Crystal & Case & Theory & Remark & Isotropic hyperfine interaction with the ²⁹Si nucleus [MHz] & ²⁹Si anisotropic HFCC A_aniso (A∥ = A_iso + 2A_aniso) [MHz] \\
\hline
silicon & germanium–silicon complex (Ge_Si–Siᵢ), charge +1, spin 1/2, about Cs symmetry, nucleus: Si with 3 Si at 2.37 to 2.39 Å and 1 Ge at 2.42 Å, 2.8 Å from the atom with the most spin & PBEsol on HSE06 geometries & this charge is never the stable one; the isotropic part lacks core polarization & -88.8 & 0.04 \\
beta-silicon nitride & nitrogen-site vacancy, charge 0, spin 1/2, on the N site with 3 Si at a mean 1.73 Å, about Cs symmetry, nucleus: Si with 3 N at 1.75 to 1.77 Å, 2.99 Å from the atom with the most spin & PBEsol on HSE06 geometries & the isotropic part lacks core polarization & -86.6 & -9.18 \\